Ag_3 cluster on the clean Ti-terminated TiN(111) surface, lowest-lying isomer found, unreacted with the support; r²SCAN+rVV10 (remark: this method missed its lab check; the program warned about an electronic state; the slab's magnetism may be an artefact); average adatom–adatom binding energy per atom of the cluster, isolated-adatom reference (positive = attractive) 0.15 eV; energy cost of splitting off one atom as an isolated adatom 0.28 eV; excess energy per atom relative to the bulk metal -0.20 eV; per-atom atomization energy of the supported cluster, to free atoms and the bare surface 3.37 eV
Rh3 cluster on H-terminated Si(110) (one H per top Si atom), lowest-energy configuration found, surface reaction allowed; rev-vdW-DF2 (remark: the same calculation in r2SCAN+rVV10 missed its lab check; it reacts with the surface, and a lower structure may well be missing); average adatom–adatom binding energy per atom of the cluster, isolated-adatom reference (positive = attractive) 0.82 eV; excess energy per atom relative to the bulk metal 0.87 eV; per-atom atomization energy of the supported cluster, to free atoms and the bare surface 5.24 eV
Au_3 cluster supported on a MoS2 monolayer, lowest-lying isomer found, unreacted with the support; DFT-PBEsol (remark: the same calculation in r2SCAN+rVV10 missed its lab check); average adatom–adatom binding energy per atom of the cluster, isolated-adatom reference (positive = attractive) 1.11 eV; energy cost of splitting off one atom as an isolated adatom 1.28 eV; excess energy per atom relative to the bulk metal 1.63 eV; per-atom atomization energy of the supported cluster, to free atoms and the bare surface 2.10 eV
a 2-atom Ni cluster on α-cristobalite SiO2(101) with 4.9 F per nm², lowest form found, unreacted with the surface; HSE06+D3(BJ)//r²SCAN+rVV10 (remark: the same calculation in r2SCAN+rVV10 missed its lab check; an atom lies within the surface; includes the cost of raising sunken adatoms to the surface; rests on an intact structure that is metastable against reacting with the surface; the program warned about an electronic state; the flat form isn't level); average adatom–adatom binding energy per atom of the cluster, isolated-adatom reference (positive = attractive) 1.02 eV; energy cost of splitting off one atom as an isolated adatom 2.04 eV
supported Cu_4 cluster on surface-fluorinated α-Al2O3(0001) carrying 15.3 bridge-bonded F atoms/nm², lowest-lying isomer found, unreacted with the support; r²SCAN+rVV10 (remark: this method missed its lab check); average adatom–adatom binding energy per atom of the cluster, isolated-adatom reference (positive = attractive) 1.69 eV; energy cost of splitting off one atom as an isolated adatom 2.67 eV; excess energy per atom relative to the bulk metal 2.31 eV; per-atom atomization energy of the supported cluster, to free atoms and the bare surface 1.83 eV; E_2 + E_2 − E_N (adsorbed clusters, N the total number of atoms) 2.02 eV
a 4-atom Ru cluster on Ru(0001), lowest form found, unreacted with the surface; RPBE (remark: the same calculation in r2SCAN+rVV10 missed its lab check; a larger cell may hold a lower, longer shape); average adatom–adatom binding energy per atom of the cluster, isolated-adatom reference (positive = attractive) 0.32 eV; energy cost of splitting off one atom as an isolated adatom 0.38 eV; excess energy per atom relative to the bulk metal 0.87 eV; per-atom atomization energy of the supported cluster, to free atoms and the bare surface 5.10 eV; E_2 + E_2 − E_N (adsorbed clusters, N the total number of atoms) 0.86 eV